HSE06 (relaxed in HSE06) run on N on O's site in amorphous In-Ga-Zn oxide (In:Ga:Zn = 5:1:6), at an O site originally bonded to Zn at 1.90 Å, Zn at 1.93 Å, In at 2.09 Å (remark: a learned potential made the glass; not checked against measurements, and a related check on crystals missed; one site in one model) finished: reaction energy ΔE for V_O (charge 0) + ½N2 → filled site (charge -1) with E_F at the conduction band minimum (negative if favourable) = 0.89 eV, reaction energy ΔE for V_O (charge +2) + ½N2 → filled site (charge -1) with E_F at the conduction band minimum (negative if favourable) = 1.11 eV